With r²SCAN, we obtain for Sc2ZnSnO6 [R3] (-2% uniaxial strain along [0001]) a mean atomic volume of 11.5 Å3/atom.
With SCAN, we obtain for VTaC [R3m] a computed electronic band gap of 0.00 eV.
With HSE, we obtain for monoclinic WO3 [P21/c] (remark: doubtful: the cells may differ in a second way, such as a distortion that only some of them made, so their differences needn't come from the stated change) a computed electronic band gap of 2.85 eV. As measured, it has a band gap of 2.7 eV.
Calculations on Ti$_2$Pt$_2$GeSi [R3m] (uniaxially strained by -0.75% along [0001]) with SevenNet-0 (machine-learned potential) yield a mean atomic volume of 17.5 Å3/atom.